## gas-phase reaction Sn(SiH3)Cl3 → Sn(SiH3)Cl2 + Cl
a collision-limit estimate on CCSD(T)//PBE0-D3(BJ) results
remark: not checked against measurements
log10 of an upper bound on the high-pressure rate constant in s⁻¹ at 200 °C: -21.9
log10 of an upper bound on the high-pressure rate constant in s⁻¹ at 300 °C: -15.0
log10 of an upper bound on the high-pressure rate constant in s⁻¹ at 400 °C: -10.2

## H loss from adsorbed CH₃NH₂ to give CH₂NH₂* and H* on β-Mo₂N(001) with Mo/N termination
RPBE//rev-vdW-DF2 results
remark: not checked against measurements; the program warned about an electronic state
reaction energy with each species adsorbed separately: 0.17 eV

## 180° domain wall on the (010) plane of Pca2_1 ZrO₂, with the tetragonal pattern reversed and the polar layers shifted by half a cell, strained across the polar axis by -1.5% along a and 0% along b
HSE06 on r²SCAN+rVV10 geometries results
remark: not checked against measurements
domain wall energy density: 208.2 mJ/m²
E_b for whole-wall migration by one step, oxygen staying within its cation tetrahedron: 311.3 mJ/m²

## NH* dissociation to H* and N* on the Si-terminated CoSi₂(111) surface
harmonic transition-state theory on RPBE//rev-vdW-DF2 results
remark: the surface itself rearranges
base-10 logarithm of the per-site reverse rate constant in s⁻¹ at 300 °C and unit coverages: 5.9

## gaseous RhCp(CO)(PH3)⁺, doublet, cation of: carbonyl(cyclopentadienyl)(phosphine)rhodium
ωB97X-D3(BJ) results
shortest distance from the central rhodium atom to a ligand carbon atom: 1.933 Å
longest Rh–C distance from the central atom to a ligand: 2.251 Å
Rh–P interatomic distance: 2.297 Å
C–Rh–Cg angle (Cg = Cp ring centroid): 131 degrees
θ_C-Rh-P: 95 degrees
∠Cp–Rh–P: 129 degrees

## (2×1) reconstruction of clean Si(001), band of the Sb-H stretch of SbH2 bonded to Si (the lower in wavenumber of 2 such; one mode per cell) at the reacting site after the step SbH3(g) → SbH2* + H* (at the two atoms of one dimer (bare Si and bare Si)), 2.4 nm² cell
PBEsol results
remark: not checked against measurements; the product may have lower forms; rough, from few k-points
per-cell infrared absorption intensity summed over x and y in the surface plane: 7.6 km/mol

## low quartz (silica), Pt incorporated on the Si sublattice (Pt_Si), charge 0, spin 1, about C2 symmetry, nucleus: Si with 4 O at 1.61 to 1.63 Å, 3.17 Å from the atom with the most spin, mean of 2 alike
r²SCAN on HSE06 geometries results
integrated spin magnetization in the atom's Voronoi volume: 0.001 electrons

## InGaZnO₄ with an amorphous structure, In atom (bonded to 5 O; 3.15 Å from the defect) at an O vacancy holding one H (charge +1; as H on metal; the missing O was bonded to 1 In, 1 Ga and 2 Zn; nearest metals Ga at 1.9 Å, Zn at 2.3 Å, Zn at 2.4 Å, In at 2.5 Å and Zn at 3.2 Å)
r2SCAN results
remark: not checked against measurements; a learned potential made the glass; without the cell's charged background, about 0.2 eV higher per unit of positive charge; with the core hole its sign may differ
initial-state indium 1s core-electron binding energy minus its mean value in the film without defects: -0.04 eV
In 1s binding energy shift in the initial-state approximation, relative to the same atom without the defect: -0.01 eV

## dissociative electron ionisation of an isolated SOI₂ molecule giving neutral SOI, I⁺ and 2 outgoing electrons
CCSD(T)//ωB97X-D3(BJ) results
remark: not checked against measurements
thermochemical threshold E_th(0 K): 11.26 eV

## gas-phase reaction SiCl2(NCMe) → SiCl2 + MeCN, NCMe: acetonitrile
a collision-limit estimate on ωB97M(2)//PBE0-D3(BJ) results
remark: not checked against measurements; at the collision or kT/h limit
log10 of an upper bound on the high-pressure rate constant in s⁻¹ at 300 °C: 13.1

## otherwise clean Si0.5Ge0.5(001)-2×1, strained to the lattice of Si (−2.0%), reaction SiCl2* → SiCl* + Cl* (decomposition of an adsorbed fragment; the group's Cl moves to a surface Si atom that is two bonds from its site) bridging the two atoms of one dimer (Si and Si), 2.36 nm² cell
HSE06-D3(BJ)//r²SCAN+rVV10 results
remark: r2SCAN+rVV10 missed its lab check on barriers; one random arrangement of the alloy
activation energy: 0.61 eV
reverse barrier height E_b,rev: 0.56 eV

## Br–H bond scission in adsorbed HBr to give adatoms on nitrogen-precovered Mo(110) (8.0 N atoms/nm²), 1.12 nm² cell
harmonic transition-state theory on RPBE//rev-vdW-DF2 results
remark: the layer rearranges into a higher form than its reference, and a lower one may exist; the barrier may be far too high, as the top wasn't joined to the reactant; no saddle, as the path falls straight to the products
base-10 logarithm of the per-site reverse rate constant in s⁻¹ at 300 °C and unit coverages: 2.1